{"formula": "Cu15O8", "sg": "#166", "xc": "r2SCAN meta-GGA", "bandwidth of hyperbolic dispersion [eV]": 0.00, "CIELAB chroma": 8, "L* colour parameter": 57, "CIELAB red–green component": 0.00, "b*": -8, "lowest plasma energy Ep over electric-field directions [eV]": 1.12}
{"formula": "H2NY2", "sg": "#164", "xc": "r2SCAN+D4", "bandwidth of hyperbolic dispersion [eV]": 0.00, "CIELAB chroma": 2, "L* colour parameter": 54, "CIELAB red–green component": 2, "b*": 1, "lowest plasma energy Ep over electric-field directions [eV]": 3.51}